compound & space group & theory & electron effective mass m* [m_e] \\
\hline
RaSrSTe & R3m & hybrid DFT (HSE06) & 0.40 \\